Computed values

We ran r²SCAN on hexagonal GaAuO2 (P63/mmc, #194) (at 600 K) and found that its lattice thermal conductivity is 10 W/(m K), its isotopically pure lattice thermal conductivity is 10 W/(m K), its lattice thermal conductivity in 100 nm grains is 7.1 W/(m K), its lattice thermal diffusivity is 3.2 mm²/s, its isochoric heat capacity is 3.23 MJ/(m³ K) and its heat capacity weighted anharmonic linewidth percent of frequency is 3.2. When monoclinic PrKSiSe4 (P21, #4) (at 600 K) is calculated with r2SCAN+rVV10, the lattice thermal conductivity (a) is 0.52 W/(m K), the lattice thermal conductivity (b) is 0.49 W/(m K) and the lattice thermal conductivity (c) is 0.31 W/(m K). We ran r²SCAN on orthorhombic InZnLaS3 (Pnma, #62) (at 300 K) and found that its lattice thermal conductivity is 0.68 W/(m K), its isotopically pure lattice thermal conductivity is 0.68 W/(m K), its lattice thermal conductivity in 100 nm grains is 0.59 W/(m K), its lattice thermal diffusivity is 0.42 mm²/s, its isochoric heat capacity is 1.61 MJ/(m³ K) and its heat capacity weighted anharmonic linewidth percent of frequency is 5.8. We ran r²SCAN on Sr2Mn2O4Se (Pnma) (at 600 K) and found that its lattice thermal conductivity (a) is 2.2 W/(m K), its lattice thermal conductivity (b) is 1.8 W/(m K) and its lattice thermal conductivity (c) is 1.3 W/(m K). We ran r²SCAN on tetragonal MnSrAsF (P4/nmm, #129) (at 600 K) and found that its lattice thermal conductivity is 3.2 W/(m K), its isotopically pure lattice thermal conductivity is 3.2 W/(m K), its lattice thermal conductivity in 100 nm grains is 2.4 W/(m K), its lattice thermal diffusivity is 1.5 mm²/s, its isochoric heat capacity is 2.10 MJ/(m³ K) and its heat capacity weighted anharmonic linewidth percent of frequency is 2.9. We ran r²SCAN on MgZnS2 (P-4m2) (at 300 K) and found that its lattice thermal conductivity is 18 W/(m K), its isotopically pure lattice thermal conductivity is 19 W/(m K), its lattice thermal conductivity in 100 nm grains is 8.7 W/(m K), its lattice thermal diffusivity is 10 mm²/s, its isochoric heat capacity is 1.75 MJ/(m³ K) and its heat capacity weighted anharmonic linewidth percent of frequency is 0.96. When tetragonal NbCoBa2O6 (I4/mmm, #139) (at 300 K) is calculated with r2SCAN+U, the lattice thermal conductivity is 5.1 W/(m K), the isotopically pure lattice thermal conductivity is 5.1 W/(m K), the lattice thermal conductivity in 100 nm grains is 4.0 W/(m K), the lattice thermal diffusivity is 2.0 mm²/s, the isochoric heat capacity is 2.56 MJ/(m³ K) and the heat capacity weighted anharmonic linewidth percent of frequency is 2.7. When cubic NiSi2 (Fm-3m, #225) (at 600 K) is calculated with r²SCAN (remark: metallic, and in good metals electrons carry most of the heat; by r2SCAN, their part is 63 W/(m K) at 300 K; the lattice part leaves out scattering by electrons, so may be too high), the lattice thermal conductivity is 16 W/(m K), the isotopically pure lattice thermal conductivity is 17 W/(m K), the lattice thermal conductivity in 100 nm grains is 14 W/(m K), the lattice thermal diffusivity is 5.4 mm²/s, the isochoric heat capacity is 3.05 MJ/(m³ K) and the heat capacity weighted anharmonic linewidth percent of frequency is 1.2.